Compound, Case, Theory, Remark, Result
SiO2 layer on Si0.75Ge0.25(110) strained to match silicon in-plane, "Si dangling bond (backed by three Si, a centre of the Pb family) with added O near the interface, at a depth of 0.8 Å in the Si0.75Ge0.25 from interface 2", TASK, one site in one model; a lower structure may be missing; the passivant also bonds to other atoms; the defect moves or rebonds away from this site; the same calculation in HSE06 missed its lab check, energy of the +1/0 transition level relative to the valence-band edge of Si0.75Ge0.25 0.11 eV
Ge vacancy near the interface of pseudomorphic Si on Si0.75Ge0.25(001), "in Si0.75Ge0.25, 2.1 Å from interface 1, bonded to 4 Si atoms", r2SCAN, one site in one model; a nearby site is lower; a lower state of another sort isn't counted; the same calculation in HSE06 missed its lab check, energy of the 0/-1 transition level relative to the valence-band edge of Si0.75Ge0.25 0.30 eV; energy of the -1/-2 transition level relative to the valence-band edge of Si0.75Ge0.25 0.43 eV
V_Ge near the interface of HfO2/SiO2 on Si0.75Ge0.25(001) strained to Si, "interface 4 (lower Si0.75Ge0.25 (001) vs SiO2), 1.7 Å into Si0.75Ge0.25, site with 4 Si bonds", HISS, one site in one model; one charge is only metastable; the defect moves or rebonds away from this site; includes a wider rearrangement of the stack; its rebonding leaves an atom further out short of a bond; not converged with the cell's size; the same calculation in HSE06 missed its lab check, energy of the +2/0 transition level relative to the valence-band edge of Si0.75Ge0.25 -0.60 eV